## bare RuAl(110), surface Ru atom (bonded to 6 Al and 4 Ru, and to Cl of the adsorbate; level with the adsorbate-free surface's top heavy atom; one of 3 alike) beside reacted WCl6 (split into Cl4W (on Al and Ru) and 2 × Cl (on Al and Ru)), coverage 1.00 per nm²
r²SCAN+rVV10 results
remark: other products may be lower
shortest Ru–Al bond length: 2.52 Å
d_max(Ru–Al): 2.68 Å
lower end of the Ru–Ru bond-length range: 2.89 Å
longest Ru–Ru bond: 3.12 Å
length of the Ru-Cl bond to the adsorbed species: 2.47 Å